First-principles data

We ran DFT-r2SCAN on lanthanum lead tellurium oxide glass (La0.29Pb0.25Te0.46O1.605) (remark: a learned potential made the glass) and found that its static relative permittivity is 19.3.

When Hf25.1Y8Si4.9O41.5N20.4 glass is calculated with r2SCAN with HSE06's shift (remark: a learned potential made the glass), the calculated Tauc gap is 3.84 eV and the n at 633 nm is 2.208.

We ran a learned potential on As-Te-Sb glass (42 at.% Te and 12 at.% Sb, balance As) and found that its ρ_mass is 5.433 g/cm³, its total atom concentration is 31.87 atoms/nm³ and its average coordination number Z is 2.789.

We ran a learned potential on S-As-Te-Ge glass (41 at.% As, 7.6 at.% Te and 5 at.% Ge, balance S) and found that its ρ_mass is 3.432 g/cm³, its total atom concentration is 35.10 atoms/nm³ and its average coordination number Z is 2.524.

We ran r2SCAN+rVV10 on silicon strontium yttrium oxide glass (Si0.52Sr0.35Y0.13O1.585) (remark: a learned potential made the glass) and found that its mass density ρ_m is 3.623 g/cm³, its Young's modulus E is 69.3 GPa, its average cation coordination is 5.29, its average bond length is 2.165 Å and its energy of formation ΔE_f is -3.26 eV per atom.

We ran r2SCAN+rVV10 on silicon strontium oxide glass (Si0.62Sr0.38O1.62) (remark: a learned potential made the glass) and found that its mass density ρ_m is 3.349 g/cm³, its Young's modulus E is 68.2 GPa, its average cation coordination is 5.10, its average bond length is 2.130 Å and its energy of formation ΔE_f is -3.15 eV per atom.

When Zr-La-O glass (cation ratio Zr:La = 85:15) is calculated with r2SCAN with HSE06's shift (remark: a learned potential made the glass), the calculated Tauc gap is 5.15 eV and the n at 633 nm is 2.155.

We ran DFT-r2SCAN on lead hafnium lanthanum tungsten oxide glass (Pb0.5Hf0.26La0.14W0.1O1.53) (remark: a learned potential made the glass) and found that its static relative permittivity is 21.3.